Computed values

When LaBi₂O₄I in P4/mmm is calculated with r2SCAN+rVV10, the highest pure quadrupole resonance frequency of bismuth-209 is 27.55 MHz.

We ran r2SCAN+rVV10 on Bi₂ScO₄Cl in P4/mmm and found that its highest pure quadrupole resonance frequency of bismuth-209 is 52.77 MHz.

We ran DFT (r2SCAN) on BiGaCl4 in Cm and found that its highest pure quadrupole resonance frequency of bismuth-209 is 184.2 MHz.

We ran r2SCAN+rVV10 on K₄NaBi₂ in R3̄m and found that its highest pure quadrupole resonance frequency of bismuth-209 is 188.57 MHz.

When BiSiBr5 in P21/m is calculated with r2SCAN+D4, the highest pure quadrupole resonance frequency of bismuth-209 is 205.0 MHz.

When BiHfCl₆ in P1̄ is calculated with r2SCAN+rVV10, the highest pure quadrupole resonance frequency of bismuth-209 is 259.0 MHz.